First-principles data

CHGNet 0.3.0 (machine-learned potential) run on PtNi in Pmmn, uniaxially strained by +2% along [001] finished: energy relative to the unstrained structure = 1.169 meV atom⁻¹, applied uniaxial stress (σ > 0 for tension) = 1.307 GPa
SCAN+rVV10 run on ordered InTe0.5Se0.5 in Fmmm, biaxially strained by -0.75% in the (010) plane finished: energy relative to the unstrained structure = 0.682 meV atom⁻¹, direction-averaged in-plane stress σip (positive for tension) = -0.470 GPa